- near-interface O vacancy with 2 N substituted for 2 O beside it, for amorphous Al$_2$O$_3$ on amorphous InGaZnO$_4$, 0.2 Å into the a-InGaZnO$_4$ from interface 1: r²SCAN (remark: one site in one model; one charge is only metastable; the same calculation in HSE06 missed its lab check) transition level above valence band of amorphous InGaZnO4 (0/-1) 2.87 eV, transition level above valence band of amorphous InGaZnO4 (0/-2) 2.48 eV, transition level above valence band of amorphous InGaZnO4 (-1/-2) 2.10 eV
- O vacancy with added N near the amorphous SiO$_2$/amorphous InGaZnO$_4$ interface, 1.2 Å into the a-InGaZnO$_4$ from interface 2: TASK (remark: one site in one model; a metastable level in HSE06; the glass itself may hold the carrier; includes a wider rearrangement of the stack; the same calculation in HSE06 missed its lab check) transition level above valence band of amorphous InGaZnO4 (+2/+1) 0.60 eV